First-principles data

Si(111)–OH (one OH per topmost Si) after F substitution at 2.6 sites per nm², lateral cell area of 1.15 nm²
functional: r2SCAN+rVV10
remark: from a provisional projection
pre-modification mean ICOHP of the Si-Si back bonds that survive, at surface Si that becomes bonded to 1 added F: -5.62 eV
mean ICOHP per intact Si–Si back bond in the modified surface, surface Si carrying 1 added F: -5.70 eV

tantalum [Im-3m], B interstitial at the 1/2⟨111⟩ 71° mixed dislocation, slip vector 1/2⟨111⟩ on (110), line sense along ⟨111⟩, one defect per 8.5 Å of dislocation length
functional: PBEsol
remark: the same calculation in r2SCAN missed its lab check
binding energy to the dislocation (positive = attractive): 1.05 eV

the third transition state in the aqueous cleavage of the Si-Ge bond of Si(OH)2F-GeH3 (a cluster model of SiGe) by OH⁻, 3 further explicit waters, etchant at 1 mol/L, associative path; at this point: H transfer
functional: ωB97M-V/SMD//B3LYP-D4
IAO-derived charge of the silicon center: 1.95 e
net atomic charge of the leaving Ge from IAO population analysis: -0.09 e

gas-phase abstraction Sc(Me-amd)Cp2 + H → Sc(CH3NC(CH2)NCH3)Cp2 + H2, Me-amd: N,N'-dimethylacetamidinate
functional: PW6B95-D3(BJ)//ωB97X-D3(BJ)
remark: the same calculation in ωB97M-V missed its lab check on transition metals' reaction enthalpies
enthalpy of reaction at 298 K: -34.1 kJ/mol

titanium nitride [Fm-3m], F adatom on the (100) surface, F bound to 1 terrace Ti midway between steps, F–F spacing 8.4 Å parallel to the steps, which run along [010] between 10.5 Å terraces on non-reconstructed vicinal (501)
functional: PBEsol
remark: converged only to about 0.04 eV
change in work function (Φ − Φ_clean): 0.69 eV

amorphous phase of In-Ga-Zn-O with 3:1:1 cation stoichiometry, O atom (bonded to 1 In and 3 Ga; 3.47 Å from the defect) at interstitial H (charge +1; as a hydroxyl; nearest metals Ga at 2.4 Å, In at 2.6 Å, In at 2.7 Å, Zn at 2.8 Å and In at 3.0 Å)
functional: r2SCAN
remark: not checked against measurements; a learned potential made the glass; without the cell's charged background, about 0.2 eV higher per unit of positive charge; with the core hole its sign may differ
initial-state O 1s core-level binding energy shift relative to the O average in the defect-free film: 0.46 eV
initial-state oxygen 1s core-electron binding energy minus that of the same atom without the defect: -0.01 eV

amorphous ternary oxide containing indium and gallium in a mole ratio of 2 to 1, O atom (bonded to 2 In and 2 Ga at 2.04 to 2.19 Å), defect-free, melt-quenched sample 6
functional: r2SCAN
remark: such values missed their lab check; a learned potential made the glass
¹⁷O quadrupole coupling C_Q (eQV_zz/h): 1.54 MHz
η (EFG): 0.67

H_i near the Al2O3/Al0.25Ga0.75N(0001) interface, 5.0 Å into the Al0.25Ga0.75N from interface 2, the N face, (000-1), of Al0.25Ga0.75N against Al2O3, bonded to 1 N at charge +1, bonded to 1 Al + 2 Ga at charge -1
functional: HISS
remark: one site in one model; shallow levels aren't counted
equilibrium charge state with E_F = E_VBM of Al0.25Ga0.75N: 1 e
q (E_F at Al0.25Ga0.75N CBM): -1 e

elementary step CH3CH(CH3)OH* → CH3C(CH3)OH* + H* on CH2CHCH2-covered Rh(111) with 3.0 preadsorbed CH2CHCH2 per nm², simulation cell of 1.01 nm² in the surface plane
functional: harmonic transition-state theory on optB88-vdW//rev-vdW-DF2
remark: the same calculation in rev-vdW-DF2 missed its lab check on clean surfaces' barriers; may be too fast, as any rise to the separated fragments isn't counted
log10 of the forward rate constant in s⁻¹ at 200 °C: 0.4
log10 of the forward rate constant in s⁻¹ at 300 °C: 2.4
log10 of the forward rate constant in s⁻¹ at 400 °C: 3.8
log10 of the reactive sticking coefficient at 300 °C, neglecting site blocking by the layer: -7.1

molybdenum phosphide [P-6m2], substitutional Li on the Mo site (Li(Mo))
functional: RPBE on r2SCAN geometries
remark: not checked against measurements
defect formation energy of dissolved Li, chemical potentials fixed by bulk Li and bulk Mo: 1.03 eV

bare Ag(111) substrate, ordered monolayer of the amine C12H27N (R-NH2 → RNH2*, R = dodecyl), 5.56 molecules/nm², 2 per cell
functional: r2SCAN+rVV10 on rev-vdW-DF2 geometries
remark: not checked against measurements
work function of the surface without the monolayer: 4.53 eV

silica, Si primary knock-on atom (PKA), α-quartz lattice, CN = 4 (O), N_atoms = 180, T = 0 K, angle of recoil to [10-10] ≈ 3°, to an outward bond vector = 50°, impact parameter b = 1.0 Å for O at 4.0 Å along the recoil direction
functional: r2SCAN molecular dynamics
maximum displacement of the primary knock-on atom after a recoil of 32.6 eV: 3.22 Å
maximum displacement of the primary knock-on atom after a recoil of 35.7 eV: 3.35 Å
maximum displacement of the primary knock-on atom after a recoil of 42.8 eV: 3.58 Å
maximum displacement of the primary knock-on atom after a recoil of 51.4 eV: 4.86 Å
maximum displacement of the primary knock-on atom after a recoil of 56.3 eV: 5.13 Å
maximum displacement of the primary knock-on atom after a recoil of 61.6 eV: 5.72 Å

4H-silicon carbide, substitutional B on the C site complexed with a Si-site vacancy (B(C)–V(Si)), hexagonal-site C plus hexagonal-site Si, spin moment 0 μB at q = +1, 1 μB at q = 0
functional: DD-r2SCAN
remark: one charge is never the lowest (negative U); the same atoms are lower as another defect; the spin is unsure; it has rearranged away from the named sites
donor level (+1/0) above E_v: 2.34 eV
donor level (+1/0) below E_c: 1.16 eV

alpha-Al2O3 [R-3c], Te on O's site, net spin 0 μB at charge +4 and 1 μB at charge +3
functional: HISS
remark: it has rearranged away from the named sites; one charge is never the lowest (negative U); an unsure charge correction; such values missed their lab check
E(q = +4, R_eq of q = +3) − E(q = +4, R_eq of q = +4): 1.68 eV
mean number of phonons emitted (Huang–Rhys factor) on relaxing in charge state +4 from the charge +3 geometry: 40
effective vibrational energy ħΩ of the charge +4 state along the +4/+3 configuration coordinate: 35 meV
E(q = +3, R_eq of q = +4) − E(q = +3, R_eq of q = +3): 1.72 eV
mean number of phonons emitted (Huang–Rhys factor) on relaxing in charge state +3 from the charge +4 geometry: 41
effective vibrational energy ħΩ of the charge +3 state along the +4/+3 configuration coordinate: 35 meV

the gas-phase dissociation NbPhF4 → NbPhF3 + F
functional: B2GP-PLYP-D3(BJ)//ωB97X-D3(BJ)
remark: not checked against measurements
ΔE_diss(0 K): 5.42 eV

gaseous Sc(NH2)(NEtMe)2, name: amidobis(ethylmethylamido)scandium
functional: ωB97M-V//ωB97X-D3(BJ)
N 2p contribution to the orbital from which the electron is removed in vertical ionisation: 72 %
H 1s contribution to the orbital from which the electron is removed in vertical ionisation: 18 %
Sc 3d contribution to the orbital from which the electron is removed in vertical ionisation: 5 %
r.m.s. radius of the orbital that loses an electron on vertical ionisation: 1.6 Å

cyclo[CCHCHCHCHCH]* → CHCHCHCHCCH* on Cu(111)
functional: r2SCAN+rVV10//rev-vdW-DF2
remark: not checked against measurements
reaction energy relative to isolated adsorbed species, without coadsorbate interactions: 1.33 eV

amorphous ternary oxide containing gallium and zinc in a mole ratio of 1 to 5, O atom (bonded to 1 Ga and 2 Zn at 1.82 to 2.04 Å), defect-free, melt-quenched sample 3
functional: r2SCAN
remark: such values missed their lab check; a learned potential made the glass; the sign means little, as η is near 1
¹⁷O quadrupole coupling C_Q (eQV_zz/h): 4.69 MHz
η (EFG): 0.92

the reaction RuCl2(CO)* → RuCl2* + CO* on Al/Ru-terminated RuAl(110)
functional: rev-vdW-DF2
remark: this method missed its lab check; the saddle has no imaginary mode on a rigid slab; the saddle is mainly another motion than the bond's breaking
E_a from the adsorbed reactant: 0.34 eV

NiSi2 [Fm-3m], Al migration by the vacancy mechanism, on Si's site, paired with a vacancy of Si, rich limits set by the pure elements or spontaneous vacancies, ignoring other compounds
functional: r2SCAN
remark: this method missed its lab check; an upper bound; diffusion in real samples may be far faster
E_a for diffusion, equilibrium c_v, Ni-rich: 1.48 eV
E_a for diffusion, equilibrium c_v, Si-rich: 1.65 eV

Pt_2 on clean Ge(100)-p(2×2) with buckled dimers, lowest-energy structure found, surface reactions included
functional: r2SCAN+rVV10
remark: this method missed its lab check; may include a change of the surface itself; an atom lies within the surface; it reacts with the surface, and a lower structure may well be missing
binding energy per atom relative to isolated adatoms (positive = bound): 0.06 eV
E_f/atom, referenced to the bulk metal: 0.12 eV

HZO [Pc], O-site vacancy complexed with H in an interstitial position (V(O)–H(i)), on the O sublattice with 2 Hf and 2 Zr neighbours, average bond length 2.19 Å, total magnetization 1 μB for q = 0 and 0 μB for q = -1, in a metastable structure at q = 0
functional: HISS
remark: one charge is never the lowest (negative U); one vibration describes it poorly; the host also self-traps holes; such values missed their lab check
PL band width W(0 K) for hole capture by the -1 state: 0.53 eV

first intermediate in the cleavage of the Zr–O bond of the ZrO2 cluster model Zr(OH)3-OZr(OH)3 by HF in aqueous solution, 4 further explicit waters, etchant at 1 mol/L, a path on which the metal first binds the new group; at this point: with the bond whole and a new group other than water on the metal
functional: B3LYP-D4/C-PCM
zirconium–oxygen separation along the bond to the leaving group: 2.012 Å
Zr–F bond distance (new bond): 2.005 Å
angle between the newly bound group and the leaving group at the reaction center: 97 deg

aqueous cleavage of the Al-O bond of Al(OH)2(H2O)-OSi(OH)3 (a cluster model of a silicate of Al) by acetic acid, +3 explicit H₂O, c(etchant) = 1 mol/L, metal first coordinates the entering group, alternative to the most favorable path found
functional: LC-ωPBE-D3(BJ)/SMD//B3LYP-D4
remark: this method missed its lab check; the metal has fewer neighbors than in many solids, so may react far more easily than its film; the metal may hold too few waters; ωB97M-V's barriers on metals are below measured ones; forms with a further bridge, which can be much lower, were left out
overall free-energy barrier ΔG‡ (25 °C, largest climb from the reactants or any earlier minimum): 45.9 kJ/mol

C dangling bond (backed by three Si) with the C replaced by B, near the interface of Al2O3 on 4H-SiC(0001), d = 1.1 Å into 4H-SiC, interface 2: Al2O3/C-face 4H-SiC(000-1)
functional: HSE06
remark: one site in one model; this method missed its lab check
trap energy E_T − E_V for the +1/0 transition, with E_V of 4H-SiC: 0.20 eV
trap energy E_T − E_V for the 0/-1 transition, with E_V of 4H-SiC: 1.87 eV
trap energy E_T − E_V for the -1/-2 transition, with E_V of 4H-SiC: 2.59 eV

TiO2(101) (anatase, clean surface), F atom (in C4F6; bonded to C, and to Ti of the surface; F-C 1.38 Å, F-surface Ti 2.46 Å) of reacted hexafluorobutadiene (rearranged), areal coverage of 0.86 per square nanometer
functional: r2SCAN on r2SCAN+rVV10 geometries
remark: other products may be lower
initial-state Bader charge of F (no core hole): -0.67 e
q_Bader(F) with the core hole (hole charge included): 0.04 e
change in adsorbate Bader electron population from the ground state to the core-hole state (overestimates electron transfer): 0.06

monoclinic HfO2 [P21/c], Lu on Hf's site next to Ti on Hf's site, charge +1, spin 1, about C1 symmetry, nucleus: O with 2 Hf at 2.00 to 2.13 Å and 1 Lu at 2.14 Å, 5.24 Å from the atom with the most spin
functional: HSE06
a_iso(¹⁷O): -4.78 MHz
A_dip(¹⁷O) (A∥ = A_iso + 2A_dip): -4.01 MHz
C_Q(¹⁷O): -1.19 MHz
quadrupole asymmetry parameter: 0.22
Voronoi spin population of the atom: 0.046 electrons
atomic s spin population ρ_s (PAW sphere): 0.002 electrons

amorphous ternary oxide containing indium and gallium in a mole ratio of 1 to 5, Ga atom (with a share of the trapped electrons; neighbours O at 1.79, 1.91 and 2.03 Å; nearest metal Ga at 2.43 Å; 1.8 Å from the defect) at an O vacancy (charge 0; the missing O was bonded to 1 In and 2 Ga; nearest metals Ga at 1.3 Å, Ga at 1.8 Å, In at 2.4 Å, Ga at 3.3 Å and Ga at 3.6 Å)
functional: r2SCAN
remark: a learned potential made the glass
change in atomic-sphere s occupancy Δn_s (same atom, with the defect minus without): 0.11

rocksalt magnesium oxide, substitutional F on the O site complexed with substitutional Sc on the Mg site (F(O)–Sc(Mg)), charge 0, spin 1, about Cs symmetry, nucleus: F with 3 Mg at 1.95 to 1.98 Å and 1 Sc at 2.34 Å, part of the defect, 2.34 Å from the atom with the most spin
functional: PBEsol on HSE06 geometries
remark: the ground state is unsure; not a gapped ground state in this method
Voronoi spin population of the atom: 0.136 electrons

an O vacancy near the interface of amorphous Al2O3 on ZnO(11-20), 1.7 Å into the amorphous Al2O3 from interface 1, at a site bonded to 3 Al
functional: HSE06
remark: one site in one model; one charge is only metastable; a nearby site is lower; a lower state of another sort isn't counted; a lower structure may be missing; this method missed its lab check
thermodynamic transition level ε(+2/0) relative to the valence band maximum of amorphous Al2O3: 3.05 eV
E_CBM(a-Al2O3) − ε(+2/0): 2.39 eV

zinc-blende GaAs [F-43m], Se on As's site next to a vacancy of Ga, charge 0, spin 1, about Cs symmetry, nucleus: As with 4 Ga at 2.45 to 2.48 Å, 4.09 Å from the atom with the most spin, mean of 2 alike
functional: r2SCAN on HSE06 geometries
remark: the ground state is unsure
⁷⁵As NQCC: 14.0 MHz
Voronoi spin population of the atom: 0.045 electrons

gas-phase dissociation Ru(vtms)(CO)4 → Ru(vtms)(CO)3 + CO, vtms: vinyltrimethylsilane
functional: r2SCAN-D4//ωB97X-D3(BJ)
remark: not checked against measurements
ΔE_diss(0 K): 1.40 eV